{"compound": "F-covered Si(111) at 19.5 F atoms/nm², starting from the clean (2×2) reconstruction with adatoms and rest atoms", "system": "reaction F(g) → F(surface), 1.53 nm² cell", "method": "r2SCAN+rVV10", "remark": "this method missed its lab check on metals; a rebuilt layer, which a real surface needn't reach", "mean reaction energy (from zero up to this coverage) [eV]": -5.27}
{"compound": "Rh(100) + 3.5 Br/nm² (adsorbed on the bare surface)", "system": "reaction Br(g) → Br(surface), 1.15 nm² cell", "method": "rev-vdW-DF2//r2SCAN+rVV10", "remark": "r2SCAN+rVV10 missed its lab check", "mean reaction energy (from zero up to this coverage) [eV]": -3.66}
{"compound": "Ag(100) + 24.1 O/nm² (adsorbed on the bare surface)", "system": "reaction H2O(g) → O(surface) + H2(g), 1.33 nm² cell", "method": "RPBE//r2SCAN+rVV10", "remark": "r2SCAN+rVV10 missed its lab check; a rebuilt layer, which a real surface needn't reach; the slab may be too thin", "mean reaction energy (from zero up to this coverage) [eV]": 2.33}
{"compound": "SrO-terminated, hydroxylated and reconstructed tetragonal SrTiO3(001) surface with two-Sr-bridging OH and lattice OH, after exchanging 6.6 OH per nm² for Br", "system": "reaction OH(surface) + HBr(g) → Br(surface) + H2O(g), 1.21 nm² cell", "method": "r2SCAN+rVV10", "remark": "not checked against measurements; a rebuilt layer, which a real surface needn't reach", "mean reaction energy (from zero up to this coverage) [eV]": -0.72, "mean reaction energy (from 5.0 per nm² up to this coverage) [eV]": -0.28}
{"compound": "α-quartz SiO2(10-10) with 7.6 vicinal silanols per nm², after adsorbing 0.8 HF per nm²", "system": "reaction HF(g) → HF(surface, split or whole), 1.31 nm² cell", "method": "(RPA+rSE)@PBEsol//r2SCAN+rVV10", "remark": "not checked against measurements", "mean reaction energy (from zero up to this coverage) [eV]": -0.82}
{"compound": "initially bare rutile GeO2(110), after adsorbing 0.9 HF per nm²", "system": "reaction HF(g) → HF(surface, split or whole), 1.07 nm² cell", "method": "(RPA+rSE)@PBEsol//r2SCAN+rVV10", "remark": "not checked against measurements; sensitive to the slab's thickness", "mean reaction energy (from zero up to this coverage) [eV]": -1.75}
{"compound": "S adsorbed on clean Ge(100)-p(2×2) with tilted dimers, 9.4 atoms/nm²", "system": "reaction H2S(g) → S(surface) + H2(g), 1.28 nm² cell", "method": "HSE06//r2SCAN+rVV10", "remark": "r2SCAN+rVV10 missed its lab check on metals; a rebuilt layer, which a real surface needn't reach", "mean reaction energy (from zero up to this coverage) [eV]": -0.58}
{"compound": "otherwise bare Y2O3(111) slab in the bixbyite structure carrying 0.5 adsorbed HBr per nm²", "system": "reaction HBr(g) → HBr(surface, split or whole), 1.94 nm² cell", "method": "rev-vdW-DF2//r2SCAN+rVV10", "remark": "not checked against measurements", "mean reaction energy (from zero up to this coverage) [eV]": -3.30}
{"compound": "initially clean rutile SnO2(110) with 0.8 adsorbed HF molecules per nm²", "system": "reaction HF(g) → HF(surface, split or whole), 1.29 nm² cell", "method": "HSE06//r2SCAN+rVV10", "remark": "not checked against measurements; sensitive to the slab's thickness", "mean reaction energy (from zero up to this coverage) [eV]": -2.00}
{"compound": "H-adsorbed β-Ga2O3(010) (rearranged, initially bare, 20.4 atoms/nm²)", "system": "reaction 1/2 H2(g) → H(surface), 1.37 nm² cell", "method": "HSE06//r2SCAN+rVV10", "remark": "not checked against measurements; a rebuilt layer, which a real surface needn't reach", "mean reaction energy (from 14.6 per nm² up to this coverage) [eV]": 0.17}
{"compound": "MoS2 monolayer with an H adatom density of 1.4 nm⁻²", "system": "reaction H(g) → H(surface), 1.40 nm² cell", "method": "rev-vdW-DF2//r2SCAN+rVV10", "remark": "not checked against measurements", "mean reaction energy (from zero up to this coverage) [eV]": -1.13}
{"compound": "m-WO3(001), clean before modification, with 5.5 O nm⁻² converted to 2 Br each", "system": "reaction O(surface) + Br2(g) → 2 Br(surface) + 1/2 O2(g), 1.08 nm² cell", "method": "HSE06//r2SCAN+rVV10", "remark": "not checked against measurements; a rebuilt layer, which a real surface needn't reach", "mean reaction energy (from zero up to this coverage) [eV]": 1.63}